MgCd₃Zn₂O₆ (Pm), neutral zinc-on-cadmium antisite (ZnCd) (site 2 of 3), 24 atoms/cell | hybrid DFT (HSE06) | calculated width of the largest electronic gap close to EF: 1.780 eV | calculated highest occupied to lowest unoccupied eigenvalue gap: 1.780 eV
Ti₂W₂Co₂NiPt (Cmmm) | DFT (r2SCAN) | calculated E_gap: 0.00 eV
β-SrHN | hybrid DFT (HSE06) (remark: doubtful: it relaxed to a cell whose proportions differ from the given one's by over 8%) | calculated E_gap: 2.69 eV
cinnabar cadmium telluride (P3₁21), substitutional tungsten impurity at the cadmium site (WCd), site fraction 1/12 | HSEsol | calculated width of the largest electronic gap close to EF: 0.439 eV | calculated highest occupied to lowest unoccupied eigenvalue gap: 0.439 eV | total magnetization of the cell: 2 μ_B | maximum spin magnetic moment on a single atom: 1.574 μ_B; vs experiment: undoped CdTe (zinc blende, F-43m): band gap = 1.5 eV
VWFe₂, (110) film, thickness: approx. 8 Å | DFT (r2SCAN) | DOS within ~0.2 eV of EF: 0.919 states/eV per atom
Sr5BiAs2 (I4/mcm) | optB88-vdW | DOS within ~0.4 eV of EF: 0.295 states/eV per atom
(010) Pb₄SnS₃Se₂ surface (Imm2), 11.9 Å thin film | revTPSS | electron affinity: 3.20 eV
Au₈Ag₃ (C2/m) | hybrid DFT (HSE06) | calculated E_gap: 0.00 eV
La5Co2Ge (Fmmm), neutral Ge vacancy, 32-atom cell | DFT (PBEsol) | DOS within ~0.4 eV of EF: 0.988 states/eV per atom
Au₄Ag₇Sb (C2/m), neutral silver monovacancy (VAg) (site 2 of 4), 36-atom cell, chemical potentials of the pure elements | MACE-MPA-0 (machine-learned potential) | formation energy: 0.58 eV
Y4RuIr2 (R-3m), neutral Y-on-Ru antisite, 28-atom cell | DFT (r2SCAN) | DOS within ~0.4 eV of EF: 0.553 states/eV per atom
Ba₂LaTaO₆ (C2/m), substitutional silver impurity at the tantalum site (AgTa), site fraction 1/4 | r2SCANh | calculated width of the largest electronic gap close to EF: 2.284 eV | calculated highest occupied to lowest unoccupied eigenvalue gap: 1.679 eV
TeP₂O₆F₂ (P3̄), neutral fluorine monovacancy (VF), 33 atoms/cell | rev-vdW-DF2 | total magnetization of the cell: 1 μ_B | maximum spin magnetic moment on a single atom: 0.237 μ_B
CdHg₂Zn₂Se₅ (Cm), substitutional manganese impurity at the zinc site (MnZn) (site 1 of 2), site fraction 1/6 | r2SCAN+rVV10 | calculated width of the largest electronic gap close to EF: 0.262 eV | calculated highest occupied to lowest unoccupied eigenvalue gap: 0.262 eV
(010) MnFe₄Ni surface (Amm2), 5.7 Å thin film | DFT (LDA) | magnetic moment per atom: 2.12 μB per atom
Ni7Ge (Fm-3m), Si substituting for Ge, 1 in 4 | DFT (PBEsol) (remark: doubtful: two programs disagree under PBEsol) | total magnetization of the cell: 9.551 μ_B